First-principles data

Formula	Space group	System	Functional	Remark	Result	measured
tetragonal Ba$_{2}$In$_{2}$O$_{5}$	P4/mmm	-	MS2	doubtful: it includes the strain energy of another functional's geometry	energy of formation -2.1 eV/atom	-
Lu4N2Te2Se	C2/m	-	DFT (r2SCAN)	-	static permittivity 16	-
Ta2WMoC4	Amm2	-	BEEF-vdW	-	density of states within about 0.2 eV of the Fermi level 0.647 states/eV per atom	-
hexagonal Co$_{3}$N	P6$_{3}$22	(11$\bar{2}$0) biaxial strain, ε = -2.25%	DFT (PBEsol)	-	lattice constant a 4.418 Å; lattice constant c 4.177 Å; density 8.778 g/cm³; mean distance to the nearest neighbour 1.828 Å; shortest distance from N to its first shell of neighbours 1.828 Å; longest distance from N to its first shell of neighbours 1.852 Å	unstrained Co3N (hexagonal close-packed): density 7.92 g/cm³
InAl2BSb4	Amm2	-	LAK	doubtful: it includes the strain energy of another functional's geometry	energy of formation 0.1 eV/atom	-
monoclinic Ti$_{3}$Ge$_{5}$As	C2	-	PET-MAD-S 1.6 (machine-learned potential)	-	shear modulus (Hill average) 73.51 GPa; Young's modulus (Hill average) 177.2 GPa; Poisson's ratio (Hill average) 0.206; longitudinal speed of sound in a polycrystal 5.413 km/s; transverse speed of sound in a polycrystal 3.295 km/s; elastic Debye temperature 431.4 K	-
orthorhombic ordered Ga$_{0.75}$Al$_{0.25}$As$_{0.75}$Sb$_{0.25}$	Amm2	-	WC	-	calculated band gap 0.2 eV	-
trigonal ordered Hf$_{0.5}$Ti$_{0.5}$SeTe	P$\bar{3}$m1	-	BEEF-vdW	-	density of states within about 0.2 eV of the Fermi level 0.484 states/eV per atom; shear modulus (Hill average) 16.25 GPa; Young's modulus (Hill average) 38.59 GPa; elastic constant C11 75.33 GPa; elastic constant C12 12.67 GPa; elastic constant C13 5.45 GPa	-
orthorhombic IrInS	Pmn2$_{1}$	-	DFT (r2SCAN)	-	hole mass (harmonic mean over directions) 0.566 m_e	-
trigonal TiMo$_{2}$SiC$_{4}$	P3m1	-	HSEsol	-	bulk modulus 223 GPa	-
KNa2Cu3P2	R-3m	-	PET-OMAD-S (machine-learned potential)	-	elastic constant C44 30.19 GPa; Poisson's ratio (Hill average) 0.232; longitudinal speed of sound in a polycrystal 4.312 km/s; transverse speed of sound in a polycrystal 2.547 km/s; elastic Debye temperature 314.5 K	-
tetragonal BaSc$_{2}$As$_{2}$	I4/mmm	-	OFR2	-	density of states within about 0.2 eV of the Fermi level 0.977 states/eV per atom	-
cubic SnPo	F$\bar{4}$3m	-	hybrid DFT (HSE06)	-	energy of formation 0.1 eV/atom	-
trigonal Sc$_{2}$C	P$\bar{3}$m1	+1% biaxial (0001) strain at constant perpendicular cell length	hybrid DFT (HSE06)	-	lowest optical phonon at the zone centre (negative if imaginary) 200.9 cm⁻¹	-
monoclinic ordered Mg$_{0.25}$Cd$_{0.5}$Hg$_{0.25}$S	Pm	under uniaxial strain of +2.4% in the [001] direction	DD-RSH-CAM	-	calculated smallest direct gap 2.623 eV	-
tetragonal Al$_{4}$N$_{3}$P	I$\bar{4}$2m	-	DFT (r2SCAN)	-	energy of formation -1.2 eV/atom	-